Computed values

reaction Mo((CH3)3CN)2(C2H5)Cl* → Mo((CH3)3CN)2Cl* + C2H5* on Mo(110) / harmonic transition-state theory on rev-vdW-DF2 (remark: this method missed its lab check on barriers; a bond is so stretched that an adsorbate may be little more than its pieces; an earlier saddle may be higher) / log10 of the forward rate constant in s⁻¹ at 200 °C: 11.3 / log10 of the forward rate constant in s⁻¹ at 300 °C: 11.5 / log10 of the forward rate constant in s⁻¹ at 400 °C: 11.7